Calculated properties

zeta′-Au5Sn, point defect Rh_Sn, substitution level 1/4 by r2SCAN+SOC -> density of states N(E) averaged over approximately EF ± 0.4 eV 0.373 states/eV per atom
Cr2Al3 intermetallic (P4132) by r²SCAN -> density of states N(E) averaged over approximately EF ± 0.4 eV 0.719 states/eV per atom
zirconium gold germanide (ZrAuGe2) (P4/mmm) by r²SCAN -> density of states N(E) averaged over approximately EF ± 0.4 eV 0.409 states/eV per atom
Y4Zn3Al intermetallic (R-3m), point defect Mg_Zn (site 2 of 2), 16.7% Mg-doped by r²SCAN -> density of states N(E) averaged over approximately EF ± 0.4 eV 0.688 states/eV per atom